Computed values

We ran HSEsol on the (001) TiIn surface (space group Pmma) (slab thickness = 10.2 Å) and found that its work function is 4.84 eV.

When the (100) Ir$_{2}$Pt surface (space group I4/mmm) (slab thickness = 6.8 Å) is calculated with hybrid DFT (HSE06), the work function is 5.00 eV.

When the (100) LaIr$_{2}$GaGe surface (space group P4/nmm) (slab thickness = 8.4 Å) is calculated with hybrid DFT (HSE06), the work function is 3.78 eV.

When the (101) Ag$_{4}$Sn surface (space group I4/m) (slab thickness = 10.6 Å) is calculated with vdW-DF3-opt2, the work function is 4.46 eV.

When the (100) surface of ScNi2Al2 (space group P4/nmm) (3.8 Å film) is calculated with r2SCAN-L, the work function is 3.93 eV.

We ran rev-vdW-DF2 on a (10$\bar{1}$0)-cut slab of AuPd$_{2}$InSn$_{2}$ (thickness ≈ 12 Å, indices referred to the ordered cell) and found that its work function is 4.51 eV.

We ran rev-vdW-DF2 on a nanosheet of Ta₂Hf₂S₃Se₅ (space group Pm) (2 layers) (remark: doubtful) and found that its work function is 5.33 eV.

When the (010) NbRu$_{3}$Ni$_{2}$Al$_{4}$ surface (space group Amm2) (slab thickness = 8.4 Å) is calculated with hybrid DFT (HSE06), the work function is 4.88 eV.

When the (100) Ti$_{2}$NbZn surface (space group I4/mmm) (slab thickness = 7.9 Å) is calculated with DFT (r2SCAN), the work function is 4.12 eV.

We ran r2SCAN+rVV10 on the (001) VCr$_{2}$Pt$_{8}$ surface (space group Immm) (slab thickness = 17.3 Å) and found that its work function is 5.02 eV.

We ran HISS on the (110) V$_{3}$Ag$_{2}$ surface (space group I4/mmm) (slab thickness = 4.2 Å) and found that its work function is 4.07 eV.

We ran vdW-DF-cx on a (110)-cut slab of CaScZnGa (~7 Å thick) and found that its work function is 3.65 eV.

When the (110) TiSnS$_{3}$Se surface (space group Imm2) (slab thickness = 5.0 Å) is calculated with r2SCAN+SOC, the work function is 5.11 eV.

When the (010) MgAu$_{3}$Zn$_{4}$ surface (space group C2/m) (slab thickness = 7.3 Å) is calculated with DFT (PBEsol), the work function is 4.10 eV.

We ran MS-B86bl on the (11$\bar{2}$0) RhNiCu$_{2}$ surface (space group R$\bar{3}$m) (slab thickness = 7.7 Å) and found that its work function is 4.23 eV.

We ran hybrid DFT (HSE06) on the (100) Cu$_{5}$In surface (space group Cmmm) (slab thickness = 3.8 Å) and found that its work function is 4.28 eV.

When the (0001) Ir$_{2}$In$_{3}$ surface (space group P$\bar{3}$m1) (slab thickness = 22.0 Å) is calculated with DFT (LDA), the work function is 4.39 eV.

We ran DFT (PBEsol) on the (110) BaCaZnIn surface (space group F$\bar{4}$3m) (slab thickness = 13.9 Å) and found that its work function is 2.93 eV.

We ran DFT (PBEsol) on the (10$\bar{1}$0) VMoF$_{6}$ surface (space group R$\bar{3}$) (slab thickness = 7.4 Å) and found that its work function is 5.72 eV.

We ran vdW-DF2 on the (010) Ba$_{3}$Pd$_{2}$Cu$_{2}$ surface (space group C2/m) (slab thickness = 10.9 Å) and found that its work function is 3.02 eV.

We ran hybrid DFT (HSE06) on the (11-20) surface of Sc4Au3In (space group R-3m) (12.0 Å film) and found that its work function is 3.81 eV.

When the (110) Mg$_{4}$ScZn$_{5}$ surface (space group P4/mmm) (slab thickness = 9.2 Å) is calculated with HISS, the work function is 3.79 eV.

We ran HISS on the (100) PdSn$_{4}$ surface (space group P4/nbm) (slab thickness = 12.9 Å) and found that its work function is 4.38 eV.

When a sheet of HfTaS2Se2 is calculated with hybrid DFT (HSE06) (remark: doubtful), the work function is 4.87 eV.

We ran DFT (PBEsol) on the (100) Nb$_{6}$MoCr surface (space group I4/mmm) (slab thickness = 9.0 Å) and found that its work function is 4.52 eV.

When the (0001) Ni$_{3}$Au$_{2}$In$_{2}$ surface (space group R$\bar{3}$m) (slab thickness = 6.7 Å) is calculated with DFT (r2SCAN), the work function is 4.59 eV.

We ran BEEF-vdW on the (001) Ti$_{5}$VGa$_{6}$ surface (space group Immm) (slab thickness = 17.5 Å) and found that its work function is 4.17 eV.

When the (11$\bar{2}$0) TiCuAl$_{2}$ surface (space group R$\bar{3}$m) (slab thickness = 5.6 Å) is calculated with HISS, the work function is 3.98 eV.

We ran hybrid DFT (HSE06) on the (010) ZrRuIn surface (space group Cmcm) (slab thickness = 11.8 Å) and found that its work function is 3.92 eV.

When the (11$\bar{2}$0) LaPdCuGa surface (space group R3m) (slab thickness = 6.5 Å) is calculated with DFT (PBEsol), the work function is 3.62 eV.

We ran rev-vdW-DF2 on the (100) Ta$_{9}$Nb$_{2}$ surface (space group C2/m) (slab thickness = 7.7 Å) and found that its work function is 4.16 eV.

When the (110) Ag$_{4}$SnSb surface (space group P4/mmm) (slab thickness = 7.8 Å) is calculated with DFT (PBEsol), the work function is 4.49 eV.